First-principles data

(112̄0) LaRu surface (space group P6₃/mmc), 4.9 Å thin film by rev-vdW-DF2 (remark: doubtful: it includes the strain energy of another functional's geometry) → E_surf 1.13 J/m²
(0 1 0) Sc₆Se₅S surface (space group C2/m), 5.7 Å thin film by DFT-HSE06 (remark: doubtful: it includes the strain energy of another functional's geometry) → E_surf 0.84 J/m²